First-principles data

gas-phase atomization of BCl to B + Cl; CCSD(T)//ωB97X-D3(BJ) (remark: not checked against measurements); bond dissociation energy at 0 K: 5.21 eV
gas-phase dissociation PHMe → PMe + H; CCSD(T)//ωB97X-D3(BJ) (remark: not checked against measurements); bond dissociation energy at 0 K: 3.17 eV
gas-phase dissociation WOCl4(NHMe2) → WOCl4 + HNMe2; r²SCAN-D4//ωB97X-D3(BJ) (remark: not checked against measurements); bond dissociation energy at 0 K: 0.99 eV
gas-phase dissociation Mo(OEt) → Mo + OEt; ωB97M-V//ωB97X-D3(BJ) (remark: not checked against measurements; a structure keeps a stray imaginary mode); bond dissociation energy at 0 K: 2.99 eV
the gas-phase dissociation Zr(MeCp)Me(OMe) → ZrMe(OMe) + MeCp; ωB97M-V//ωB97X-D3(BJ) (remark: not checked against measurements; a ground state's spin is unsure); bond dissociation energy at 0 K: 4.69 eV
gas-phase dissociation InH3(NHMe2) → InH2(NHMe2) + H; PBE0-D3(BJ)//ωB97X-D3(BJ) (remark: not checked against measurements); bond dissociation energy at 0 K: 3.05 eV
removal of OH from gaseous PO(OH) to leave PO; B2GP-PLYP-D3(BJ)//ωB97X-D3(BJ) (remark: not checked against measurements); bond dissociation energy at 0 K: 4.66 eV
gas-phase dissociation CuCp(OH2) → CuCp + H2O; PBE0-D3(BJ)//ωB97X-D3(BJ) (remark: not checked against measurements); bond dissociation energy at 0 K: 0.85 eV
gas-phase dissociation Ru(chd)(CO)2 → Ru(CO)2 + chd, chd: 1,3-cyclohexadiene; r²SCAN-D4//ωB97X-D3(BJ) (remark: not checked against measurements); bond dissociation energy at 0 K: 2.82 eV
removal of NH<sub>2</sub> from gaseous SiCl<sub>3</sub>(NH<sub>2</sub>) to leave SiCl<sub>3</sub>; PBE0-D3(BJ)//ωB97X-D3(BJ) (remark: not checked against measurements); bond dissociation energy at 0 K: 4.48 eV
the gas-phase dissociation cod → C8H11 (SMILES [CH]1/C=C\CC/C=C\C1) + H, parent molecule: 1,5-cyclooctadiene; B2GP-PLYP-D3(BJ)//ωB97X-D3(BJ) (remark: not checked against measurements); bond dissociation energy at 0 K: 3.57 eV
splitting of a free SiOFBr molecule into neutral SiOF and Br fragments; r²SCAN-D4//ωB97X-D3(BJ) (remark: not checked against measurements); bond dissociation energy at 0 K: 3.64 eV